DFT results

| crystal | space group | system | theory | result |
|---|---|---|---|---|
| AlB₃As₄ | Imm2 | - | r²SCAN+D3(BJ) | length of lattice vector a 3.511 Å; lattice parameter b 24.65 Å; unit cell dimension c 5.812 Å; mass density 4.741 g/cm3; average nearest-neighbour interatomic distance 2.081 Å; smallest first-neighbour distance of arsenic 1.902 Å |
| ordered NiP₀.₅As₀.₅ | Amm2 | ordered Amm2 structure with 61% unlike-atom pairs | MACE-MPA-0 (machine-learned potential) | ΔE relative to the Amm2 ordered structure (39% unlike pairs) 14.84 meV per atom |